{"compound": "Ba18AgN6F17", "space_group": "P1", "method": "a fit to the RPA's screening (on r2SCAN's bands)", "range-separation parameter [Å⁻¹]": 1.21}